1. monoclinic MnSb<sub>2</sub>S<sub>4</sub>, (001)-plane biaxial strain: +1.5%, cell clamped out of plane: r²SCAN+rVV10 theoretical VBM–CBM gap 1.04 eV [experiment: unstrained MnSb2S4 (phase not stated): band gap 1.0 eV (600 to 750 K, thermal gap, electrical conductivity)]
2. Pd [Fm-3m]: MS2 theoretical VBM–CBM gap 0.00 eV [experiment: band gap 0 eV (a metal, no gap)]
3. Sc<sub>3</sub>BSn [Pm-3m], uniaxially strained by -2% along [111]: HSE06 theoretical VBM–CBM gap 0.00 eV
4. PbGeTi<sub>2</sub>O<sub>6</sub> [P4/mmm], lattice fixed to that of PbSnTi<sub>2</sub>O<sub>6</sub>: PBE theoretical VBM–CBM gap 1.81 eV
5. ordered Sn<sub>0.125</sub>Si<sub>0.375</sub>Ge<sub>0.5</sub> [P-43m]: HSEsol theoretical VBM–CBM gap 0.78 eV
6. ordered Sn<sub>0.5</sub>Ge<sub>0.5</sub>Te [R-3m], biaxially strained by +3.6% in the (0001) plane: PBE theoretical VBM–CBM gap 0.00 eV
7. pyrochlore La2Ti2O7 [Fd-3m], +1.5% uniaxial strain along [110], other dimensions held: HSE06 theoretical VBM–CBM gap 4.24 eV [experiment: unstrained La2Ti2O7 (monoclinic perovskite, P21): band gap 3.8 eV]
8. ordered MoS<sub>0.5</sub>Se<sub>1.5</sub> [P3m1]: PBE theoretical VBM–CBM gap 0.66 eV
9. Hf2TiMoC4 [C2/m], -1.5% uniaxial strain along [010]: PBEsol theoretical VBM–CBM gap 0.00 eV
10. AuGaSe2 [P-3m1]: PBEsol theoretical VBM–CBM gap 0.00 eV
11. GeSiC2 [Amm2]: PBE0@PBE theoretical VBM–CBM gap 2.87 eV
12. PbAl2TiO6 [I-42m], at 20 GPa: GLLB-SC theoretical VBM–CBM gap 1.24 eV